With PET-OMat-S (machine-learned potential), we obtain for Ba3Ag2P4 (C2/m) a formation energy of -0.71 eV per atom.
With HSE06, we obtain for Cs<sub>2</sub>LiRhF<sub>6</sub> (Fm-3m) a formation energy of -2.54 eV per atom.
With HSE06, we obtain for Y<sub>6</sub>ScGaN<sub>8</sub> (P2/m) a formation energy of -1.63 eV per atom.
Calculations on Nb3VAu2 (P1) with PBEsol yield a formation energy of -0.10 eV per atom.
With HSE06, we obtain for Ca<sub>2</sub>MgAg<sub>4</sub>Ga<sub>3</sub> (P-4m2) a formation energy of -0.26 eV per atom.
Calculations on Zn2SeTe (P3m1) with r2SCAN yield a formation energy of -0.67 eV per atom.
With SCAN+rVV10, we obtain for BaCa<sub>2</sub>Zn<sub>2</sub>Ga<sub>2</sub> (R-3m) (remark: doubtful: it includes the strain energy of another functional's geometry) a formation energy of -0.41 eV per atom.
With PBEsol, we obtain for Ti<sub>5</sub>WIr<sub>4</sub> (P4/mmm) a formation energy of -0.69 eV per atom.